Simulation summary

| Compound | Symmetry | Theory | Result |
|---|---|---|---|
| Ni2IrSe6 | C2/m, no. 12 | r2SCAN+rVV10 | reflectance (450 nm) 48 %; reflectance (550 nm) 55 %; reflectance (633 nm) 60 %; reflectance (650 nm) 60 % |
| Na3LiHf2O6 | C2/m, no. 12 | hybrid DFT (HSE06) | calculated least direct gap 6.60 eV; calculated band gap with spin-orbit coupling 6.47 eV; calculated least direct gap with spin-orbit coupling 6.58 eV |